We ran r2SCAN with a full core hole on an O atom (neighbours Ga at 1.84 Å (which has 4 O), In at 2.08 Å (5 O), In at 2.27 Å (5 O)) in amorphous indium-gallium oxide (1:2 In:Ga) (pristine structure from quench run 7, 1 eV line broadening, absolute energy scale set by the measured peak of ZnO) (remark: not checked against measurements; a learned potential made the glass) and found that its O K-edge absorption intensity at the top of peak 1 of 3 (as a cross section) is 0.74 Mb, its O K-edge XAS intensity at the top of peak 2 of 3 (as a cross section) is 0.90 Mb and its σ_peak (O K-edge XAS, peak 3 of 3) is 0.65 Mb.
We ran PBEsol (partly with r2SCAN force constants) + T-matrix and Boltzmann transport on an iodine substitutional on carbon in β-carborundum (defects of charge +1 at 1 × 10²⁰ cm⁻³, no scattering by free electrons or holes) (remark: the same calculation in r2SCAN missed its lab check on dopants that give free carriers; the defect's scattering is probably a little low; may not be converged in the phonon mesh; from a small supercell, whose images affect the defect strongly) and found that its κ_lat at 300 K with the defect modeled as a pure force-constant perturbation is 242 W/(m·K).
We ran rev-vdW-DF2//r2SCAN+rVV10 on the reaction Sc* + 3 F* + 2 SiBr4(g) → Sc vacancy + ScFBr2(g) + 2 SiFBr3(g) at a top Sc atom (originally bonded to 6 F) on sixfold-coordinated site on ScF3(100) (surface unit cell of 1.62 nm²) (remark: r2SCAN+rVV10 missed its lab check on which materials etch; includes a rearrangement of the surface; the vacancy's form may be peculiar to r2SCAN+rVV10) and found that its overall reaction energy per removed atom is 3.68 eV.
We ran DFT-PBEsol on a 5-atom Fe cluster on monolayer WS2 (lowest form found, unreacted with the surface) (remark: the same calculation in r2SCAN+rVV10 missed its lab check; rests on an intact structure that is metastable against reacting with the surface) and found that its E_3 + E_2 − E_N (adsorbed clusters, N the total number of atoms) is 2.08 eV.
When the wet-etch step in which aqueous OH⁻ breaks the Ge-Si bond of the SiGe cluster model GeH2(SiH3)-SiH3 (cluster-continuum, 1 added explicit waters, etchant at 1 M, direct pathway without adduct intermediate) is calculated with ωB97M-V/C-PCM//B3LYP-D4 (remark: this method missed its lab check; with so few waters the barrier may be far off; ωB97M-V's barriers for Ge and SiGe are far above those from measured etch rates), the free energy of activation ΔG_act (25 °C, max. rise from reactants or any prior minimum) is 80.3 kJ mol⁻¹ and the log10(k_Eyring/s⁻¹) per bond at 25 °C with 1 mol/L etchant is -1.3.
When monoclinic (P21/c) Hf0.5Zr0.5O2 with Lu on 6.25% of the cation sites and compensating vacancies on 1.56% of the O sites (clamped to the polar phase's (001) plane at +2% biaxial strain, in its own lowest orientation, one quasi-random Hf15Zr15Lu2O63 cell) is calculated with HSE06 on r2SCAN+rVV10 geometries (remark: not checked against measurements), the highest occupied level relative to that of the polar Pca2_1 film, aligned at the anions is 0.09 eV and the conduction-band offset relative to the polar Pca21 film (anion-aligned) is 0.12 eV.
When bismuth diffusion via vacancies in iridium [Fm-3m] (replacing iridium, with an iridium-site vacancy as its partner) is calculated with PBEsol on r2SCAN geometries (remark: the same calculation in r2SCAN missed its lab check on differences between solutes), the intrinsic diffusion activation energy (equilibrium vacancies) is 3.80 eV and the Q at fixed vacancy concentration is 1.96 eV.
We ran LC-ωPBE-D3(BJ)/SMD//B3LYP-D4 on the oxidation of the Si–C bond in Si(OSiH3)2(OH)-CH3 (a cluster model of a low-k organosilicate dielectric) by aqueous H2O2 (3 more waters included explicitly, 1 mol dm⁻³ etchant, oxidation proceeds stepwise) (remark: this method missed its lab check; in ωB97M-V/SMD it lies below a neighboring minimum, so is no barrier from that side) and found that its ΔG(separated reactants → TS1) for Si-O formation with 2 H transfers at 25 °C is 98.9 kJ mol⁻¹.
We ran DD-r2SCAN on a silicon substitutional on hafnium next to a silicon substitutional on hafnium in m-hafnium(IV) oxide (μ_tot(q = 0) = 0 μB, μ_tot(q = -1) = 1 μB) (remark: one charge is never the lowest (negative U); one vibration describes it poorly; other motions may carry the capture; the host also self-traps holes; from an extrapolated curve; such barriers missed their lab check, and real ones can be far lower) and found that its nonradiative hole capture barrier in the Marcus approximation, charge state -1 before capture is 0.58 eV.
We ran RPBE//r2SCAN+rVV10 on the etch step (*Si)2SiBr2 + Br(g) → (*Si)SiBr3 + *Si• (Br• breaking the Si-Si back bond; once the site has reacted with 1 Br2) on Si(100) 2×1 with both atoms of every dimer bearing one Br (surface unit cell of 1.18 nm²) (remark: not checked against measurements; includes the strain of a crowded layer; one ligand starts as a bridge to another atom; other bonds change too; without the halogen atom's spin-orbit coupling) and found that its ΔE_rxn (separated reactants → product) is -0.55 eV.
When gaseous Ta(CH3)3Br2 is calculated with ωB97X-D3(BJ), the molecular dipole moment is 0.23 D.
When an iridium substitutional on gallium in zinc-blende gallium monoarsenide (charge +1, spin 1/2, about C3v symmetry, nucleus: As with 1 Ir at 2.40 Å and 3 Ga at 2.48 Å, 2.4 Å from the atom with the most spin) is calculated with DD-PBE0 on HSE06 geometries (remark: sensitive to the k-mesh; rough, as it's sensitive to the k-mesh; the isotropic part lacks core polarization), the ⁷⁵As isotropic hyperfine coupling constant a_iso is 157 MHz and the ⁷⁵As dipolar hyperfine coupling A_dip (A∥ = A_iso + 2A_dip) is 45.1 MHz.
We ran DFT (r2SCAN) on a nitrogen-on-boron antisite defect next to a magnesium substitutional on boron in h-boron nitride [P63/mmc] (at the measured lattice, charge +1, C1 symmetry, atom: the defect's N, with 3 N as neighbours) and found that its maximum eigenvalue of the atom's 3×3 on-site Hessian block (all other atoms frozen) is 72.6 eV/Å², its on-site force constant along the intermediate principal axis (all other atoms fixed) is 53.3 eV/Å² and its on-site force constant along the softest direction (all other atoms fixed) is 19.1 eV/Å².
We ran ωB97M-V//ωB97X-D3(BJ) on gaseous CrO2H(NMe2) (name: (dimethylamido)hydridodioxochromium) (remark: not checked against measurements; unsure, as CCSD(T) disagrees; the double hybrid and the other functionals disagree) and found that its vertical electron affinity EA_v is 1.64 eV and its adiabatic electron affinity EA_ad is 2.24 eV.
When a rhodium substitutional on germanium in α-quartz germanium(IV) oxide [P3121] is calculated with hybrid DFT (HSE06), the lowest thermodynamically stable charge state is -1 e.
When the band of the bend of OH bonded to Si (mixed with the Si-O stretch of OH bonded to Si; motion of the slab's own bonds; 2 modes per cell) at the reacting site after the step O-HfI3* + H → O-HfI2* + HI (earlier: HfI4 binds at O-H and loses I as HI) on OH-terminated α-cristobalite SiO2(101) with 4.9 single Si-OH groups per nm² (1.6 nm² supercell) is calculated with rev-vdW-DF2 (remark: such values missed their lab check in r2SCAN+rVV10; the product may have lower forms), the intensity-weighted ⟨ν̃_harm⟩ is 893 cm⁻¹.
When a single interstitial Pt atom in a-Si3N4 (averaged over the lowest-energy site in each cell) is calculated with DD-PBE0 on r2SCAN geometries (remark: not checked against measurements; a learned potential made the glass; the guest binds to a flaw of the glass in some cells), the E(+2/0) - E_VBM is 1.63 eV.
We ran PBE0-D3(BJ)/SMD//B3LYP-D4 on hydrolysis of the Ge–O bond in the SiGe cluster model Ge(SiH3)3-OH by H2O in aqueous solution (in neat water with 3 additional explicit waters, direct route without adduct formation) (remark: this method missed its lab check; the change with temperature is unreliable) and found that its log10(k_Eyring/s⁻¹) per bond at 80 °C in pure water is -4.5 and its log10(k_Eyring/s⁻¹) per bond at 160 °C in pure water is -2.9.
When gaseous SnCl2(NMe2)2 (name: dichlorobis(dimethylamido)tin) is calculated with G0W0@ωB97X-D3(BJ)//ωB97X-D3(BJ) (remark: not checked against measurements), the E_B of occupied level 8 (numbered from the HOMO, degenerate levels grouped) is 13.1 eV, the E_B of occupied level 9 (numbered from the HOMO, degenerate levels grouped) is 13.4 eV, the E_B of occupied level 10 (numbered from the HOMO, degenerate levels grouped) is 14.2 eV, the E_B of occupied level 11 (numbered from the HOMO, degenerate levels grouped) is 14.9 eV, the E_B of occupied level 12 (numbered from the HOMO, degenerate levels grouped) is 15.4 eV and the E_B of occupied level 13 (numbered from the HOMO, degenerate levels grouped) is 15.8 eV.
We ran PBEsol on HSE06 geometries on an N vacancy (charge -1; 3.2 Å into the amorphous Si2N2O from the interface; nearest its centre are Si at 1.0 Å, Si at 1.6 Å and Si at 2.0 Å) in a stack of Si2N2O/Si(001) (remark: atoms' shifts narrowly missed their lab check; one small model of the interface) and found that its defect-induced N 1s XPS binding energy shift in the initial-state approximation for the one atom of the lower-valued of 2 types located 3.3 Å from the center of the defect is -0.34 eV, its defect-induced N 1s XPS binding energy shift in the initial-state approximation for the one atom of the higher-valued of 2 types located 3.3 Å from the center of the defect is -0.28 eV, its defect-induced initial-state Si 2p core-level shift for one atom 3.4 Å from the defect center is -0.26 eV and its defect-induced initial-state N 1s core-level shift for one atom 3.5 Å from the defect center is -1.92 eV.
When substitutional Na on the Zn site at a pure-edge threading dislocation (b = a) in zinc monoxide [P63mc] (Burgers vector 1/3⟨11-20⟩, line along [0001], glide plane (1-100), core structure: 8 ring, one defect per 10.4 Å of line) is calculated with DFT (r2SCAN) (remark: not checked against measurements), the core-site defect level (0/-1) above bulk E_v is 0.34 eV.
We ran DFT (LDA) on polar orthorhombic (Pca21) HfO2 with Sc on 6.25% of the cation sites and compensating vacancies on 1.56% of the O sites ((111) film at +3% biaxial strain, one quasi-random Hf30Sc2O63 cell, uniform polarization reversal with the polar and spacer layers swapping roles) (remark: not checked against measurements) and found that its relative energy of the reversed state (initial state = 0, dopants not redistributed) is 2.0 meV per formula unit and its P_s along c (ΔP/2) is 43.3 μC cm⁻².
We ran TASK on substitutional C on the O site near the a-SiO2/a-InGaZnO4 interface, model 2 (3.4 Å into the a-InGaZnO4 from interface 2) (remark: one site in one model; a metastable level in HSE06; the glass itself may hold the carrier; the defect moves or rebonds away from this site; includes a wider rearrangement of the stack; an unsure charge correction; its depth differs with its charge; the same calculation in HSE06 missed its lab check) and found that its defect level (+5/+4) above E_V of a-InGaZnO4 is 0.25 eV.
We ran r2SCAN ΔSCF on r2SCAN+rVV10 geometries on a Si atom (in SiH2; bonded to 2 H, and to 3 Cu of the surface) of the adsorbed product of the step SiH3* → SiH2* + H* (earlier: SiH4 dissociates at its bond to H) on clean Cu(111) (surface coverage 1.14 nm⁻²) (remark: not checked against measurements; the product may have lower forms) and found that its E_B(Si 2p3/2) + Φ(adsorbate-free surface) − E_B(Si 2p3/2 of Si bonded to 4 H in gas-phase SiH4) is -3.09 eV, its initial-state Si 2p3/2 binding energy shift (vs. Si bound to 4 H in gaseous SiH4, work function of the adsorbate-free surface added) is 1.12 eV and its final-state (FS) term of the Si 2p3/2 CLS (ref. Si bound to 4 H in SiH4 gas, adsorbate-free surface WF added) is -4.21 eV.
When the reaction Nb-O + H2 → Nb-H + H-O of one molecule with one Nb-O bond in non-crystalline Nb2O5 (for one representative 1.86 Å Nb–O bond, attacked Nb coordinated by 6 O, leaving O by 2 Nb, Nb–O–Nb angle 145°) is calculated with r2SCAN on r2SCAN+rVV10 geometries (remark: not checked against measurements; a learned potential made the glass; the search is unsure in glasses with a metal), the energy of the unreacted molecule adjacent to the bond vs. the isolated molecule and guest-free glass is 0.20 eV.
We ran r2SCAN ΔSCF on r2SCAN+rVV10 geometries on a surface Al atom (bonded to 5 O, and to C of the adsorbate; 1.4 Å below the adsorbate-free surface's top heavy atom) beside reacted AlMe3 (split into C2H6Al (on Al and O) and CH3 (on Al)) on hydroxylated α-Al2O3(1-102) substrate with 4.1 × 10¹⁴ terminal and 4.1 × 10¹⁴ bridging OH groups per cm² (surface coverage 0.82 nm⁻²) (remark: its lab check passed, but had no case like this; other products may be lower) and found that its ΔBE(Al 2p3/2) vs. the substrate peak is -0.27 eV, its ΔBE_initial(Al 2p3/2) vs. substrate peak is -0.29 eV and its final-state term of ΔE_B(Al 2p3/2) relative to the substrate peak is 0.02 eV.
When a near-interface Si vacancy in SiO2/Si0.75Ge0.25(001) with the Si0.75Ge0.25 strained to match Si (interface 1, 7.8 Å into the Si0.75Ge0.25 layer, first shell 1 Ge + 3 Si, E_F at the VBM (Si0.75Ge0.25), μ_Si from elemental Si) is calculated with DFT (r2SCAN) (remark: one site in one model; not checked against measurements), the ΔE_f, charge state +2 is 4.29 eV, the ΔE_f, charge state +1 is 3.77 eV, the ΔE_f, charge state 0 is 3.49 eV, the ΔE_f, charge state -1 is 3.74 eV and the ΔE_f, charge state -2 is 4.28 eV.
When an O atom (bonded to 2 In and 1 Zn; 2.76 Å from the defect) at interstitial H (charge +1; as a hydroxyl; nearest metals Zn at 2.4 Å, Zn at 2.5 Å, Zn at 2.6 Å, In at 2.7 Å and Zn at 3.0 Å) in amorphous indium-zinc oxide (1:2 In:Zn) is calculated with DFT (r2SCAN) (remark: not checked against measurements; a learned potential made the glass; without the cell's charged background, about 0.2 eV higher per unit of positive charge; with the core hole its sign may differ), the O 1s binding energy shift in the initial-state approximation, relative to the O mean in the pristine film is 0.02 eV and the O 1s BE shift (initial state only, same atom, defective minus pristine) is 0.10 eV.
When Sr/Ge co-substituted wurtzite GaN with cation-site fractions of 12.5% Sr and 12.5% Ge (stress-free, one Ga36Sr6Ge6N48 SQS, homogeneous ferroelectric reversal along the path through the layered-hexagonal nonpolar reference) is calculated with r2SCAN+rVV10, the average anion displacement during polarization switching, measured against the cations is 1.289 Å and the effective charge of an anion over its travel is -2.99 e.
We ran r2SCAN ΔSCF on r2SCAN+rVV10 geometries on a surface O atom (bonded to H and 3 La, and to Zr of the adsorbate; donating an H bond to O; 0.1 Å below the adsorbate-free surface's top heavy atom) beside the adsorbed product of the step O-Zr(NMe2)3* + H2O → O-Zr(NMe2)2(OH)* + HNMe2 (earlier: Zr(NMe2)4 binds at O-H and loses NMe2 as HNMe2) on (0001) face of hexagonal-phase La2O3 after hydroxylation, with OH at an areal density of 10.0 nm⁻² (surface coverage 0.83 nm⁻²) (remark: its lab check passed, but had no case like this; one of several forms of this termination; the surface is metastable, as it has a lower form; the substrate's O line converged slowly; the product may have lower forms; a little less sure, as it converged slowly) and found that its ΔBE(O 1s) vs. the substrate peak is 2.06 eV and its final-state term of ΔE_B(O 1s) relative to the substrate peak is 1.16 eV.
We ran DD-PBE0 on HSE06 geometries on gold on a lattice site in cubic diamond (carbon) (charge -1, spin 1, about C3v symmetry, nucleus: C with 3 C at 1.47 to 1.50 Å and 1 Au at 1.91 Å, 1.91 Å from the atom with the most spin, mean of 3 alike) and found that its carbon-13 contact hyperfine coupling is 20.7 MHz, its axial component b of the carbon-13 hyperfine tensor (A∥ = a + 2b) is 18.9 MHz and its spin density integrated over the atom's Voronoi cell is 0.308 electrons.
We ran HISS on a Si dangling bond (backed by two Si and one O) with Sb in place of the Si near the interface of HfO2/SiO2 on Si(001) (distance from interface 4 0.5 Å, within Si, underside (001) face adjoining SiO2) (remark: one site in one model; shallow levels aren't counted) and found that its charge state stable for all Fermi levels in the Si band gap is 0.00 e.